We ran r2SCAN+U on Y4CoCr3O12 in P-1 and found that its rms displacement of Y along the a axis at 298 K is 0.064 Å, its rms displacement of Y along the b axis at 298 K is 0.060 Å, its √⟨u_c²⟩ of Y at 298 K is 0.065 Å, its rms displacement of Co along the a axis at 298 K is 0.052 Å, its rms displacement of Co along the b axis at 298 K is 0.052 Å and its √⟨u_c²⟩ of Co at 298 K is 0.050 Å.

We ran r²SCAN on monoclinic LaVO4 and found that its root-mean-square displacement of La along one axis at 0 K is 0.035 Å, its root-mean-square displacement of V along one axis at 0 K is 0.038 Å and its root-mean-square displacement of O along one axis at 0 K is 0.063 Å.